Calculated properties

Within all-electron r²SCAN ΔSCF on r²SCAN+rVV10 geometries, a C atom (bonded to 3 H and C) of gaseous acetaldehyde (MeCHO) (isolated molecule) is found to have a ΔE_B(C 1s) relative to C bound to 4 H in CH4(g) of 0.62 eV.

Within r²SCAN on HSE06 geometries, Pt on Si's site next to S on Si's site in diamond cubic Si (space group Fd-3m) (charge +1, spin 1/2, about C1 symmetry, nucleus: Si with 4 Si at 2.35 to 2.37 Å, 3.86 Å from the atom with the most spin, mean of 2 alike) (remark: the isotropic part lacks core polarization) is found to have a ²⁹Si isotropic hyperfine coupling constant of -38.3 MHz and a b(²⁹Si) (A∥ = a + 2b) of -4.62 MHz.